DFT results

PBE0-D3(BJ) predicts that the gas-phase reaction IrBr4 → IrBr3 + Br (remark: a ground state's spin is unsure) has a Ir-Br distance to the leaving ligand in the reactant of 2.336 Å, a total Wiberg-Mayer bond order to the leaving ligand of 0.86, a relaxed force constant of the bond that breaks of 231 N/m, a Bader charge on the leaving ligand in the reactant of -0.20 e and an electronic dissociation energy to unrelaxed fragments of 260 kJ/mol.